Computed values

r²SCAN+rVV10 run on MoO3 in I23 finished: orientation-averaged dn/dp = 25.63 10⁻³ per GPa, maximum stress-optic coefficient = 189.86 per TPa, maximum acousto-optic figure of merit M_2 for longitudinal waves = 360.01 10⁻¹⁵ s³/kg, largest Brillouin scattering figure of merit n⁷p²/ρv = 2941 10⁻⁹ m² s/kg
r²SCAN run on monoclinic CsGeH₃ in Cm, monoclinic finished: orientation-averaged dn/dp = 91.72 10⁻³ per GPa, maximum acousto-optic figure of merit M_2 for longitudinal waves = 202.65 10⁻¹⁵ s³/kg, largest Brillouin scattering figure of merit n⁷p²/ρv = 897.5 10⁻⁹ m² s/kg